Calculated properties

| compound | symmetry | method | result |
|---|---|---|---|
| AuCl | I41/amd | r2SCAN+rVV10 | distance to the next valence band 0.58 eV |
| ZrRh | Pnma | r2SCAN meta-GGA | colour CIELAB (L*) 76; colour CIELAB (a*) 0.00; colour CIELAB (b*) 0.00; colour CIELAB (C*) 0.00 |
| KRhNp2S4 | Cmcm | r2SCAN meta-GGA | states at the Fermi level per eV per atom of its element (Rh 4d) 0.63; states at the Fermi level per eV per atom of its element (Np 6d) 0.074; states at the Fermi level per eV per atom of its element (Np 5f) 0.48; states at the Fermi level per eV per atom of its element (S 3p) 0.13 |
| LaGaGe2 | P-3m1 | r2SCAN meta-GGA | permittivity at 633 nm (ε1) -0.11; permittivity at 633 nm (ε2) 18 |
| LaCoRuGe2 | I-4m2 | r2SCAN meta-GGA | interband ε2 (3 eV) 9.1; interband ε2 (5 eV) 8.1 |
| Ca2GaIrO6 | C2/m | r2SCAN meta-GGA | mean electron mass 4.10 m_e |
| V4SnC2P | P-6m2 | r2SCAN meta-GGA | net moment 0.00 μB/atom |
| Sc8PtAl2 | Immm | r2SCAN meta-GGA | plasma frequency 1.76 eV; rms Fermi velocity 2.03 ×10⁵ m/s; resistivity times mean free path 34.6 ×10⁻¹⁶ Ω m²; lowest plasma frequency 0.99 eV; highest plasma frequency 2.09 eV; resistivity times mean free path along best axis 23.3 ×10⁻¹⁶ Ω m² |